[r²SCAN+rVV10 on rev-vdW-DF2 geometries] bare Cu(100), ordered monolayer of the carboxylic acid C5H10O2 (R-COOH → RCOO* + ½ H2, R = butyl), 5.26 molecules per nm², 2 per cell (remark: not checked against measurements): reaction energy per molecule (from the uncoated surface and the gas, negative if favourable) = -1.47 eV, work function of the uncoated surface = 4.67 eV
[r²SCAN+rVV10 on rev-vdW-DF2 geometries] (0001) face of bare cobalt, ordered monolayer of the phosphonic acid C12H27O3P (R-PO(OH)2 → RPO3* + H2, R = dodecyl), molecules packed at 3.81 per nm², 1 to a cell (remark: not checked against measurements): reaction energy per molecule (from the uncoated surface and the gas, negative if favourable) = -1.88 eV, work function of the uncoated surface = 5.12 eV
[r²SCAN+rVV10 on rev-vdW-DF2 geometries] (110) face of bare tungsten, ordered monolayer of the thiol C7H8S (R-SH → RS* + ½ H2, R = benzyl), molecules packed at 4.04 per nm², 2 to a cell (remark: not checked against measurements): reaction energy per molecule (from the uncoated surface and the gas, negative if favourable) = -3.04 eV, work function of the uncoated surface = 5.02 eV
[rev-vdW-DF2] bare Mo(110), ordered monolayer of the phosphonic acid C10H6F17O3P (R-PO(OH)2 → RPO3* + H2, R = 1H,1H,2H,2H-perfluorodecyl), 2.86 molecules per nm², 1 per cell (remark: not checked against measurements): reaction energy per molecule (from the uncoated surface and the gas, negative if favourable) = -3.88 eV, reaction energy per area (from the uncoated surface and the gas, negative if favourable) = -11.1 eV/nm², work function of the uncoated surface = 4.85 eV